Crystal	Space group	Functional	L* (CIELAB colour)	Colour parameter a*	b*	C*ab
Ba2PdZn4Ga3	P-4m2	r2SCAN	79	4	4	5
LiPt2	Fd-3m	r2SCAN	89	-1	6	6